| formula | space group | method | rms displacement u_rms of O along [100] at T = 298 K [angstrom] | root-mean-square displacement of oxygen atoms along b at 298 K [angstrom] | rms displacement of O along c at 298 K [angstrom] |
|---|---|---|---|---|---|
| Na2 O4 Pd3 | Immm | r²SCAN | 0.074 | 0.073 | 0.100 |
| Ge2 O12 Y5 | C2/m | r²SCAN | 0.073 | 0.072 | 0.075 |